DFT results

Crystal	Symmetry	Theory	Bulk modulus B$_{0}$ [GPa]
Ba$_{3}$Th$_{3}$Ni$_{2}$Zn$_{4}$Si$_{6}$	#12	DFT-r2SCAN	74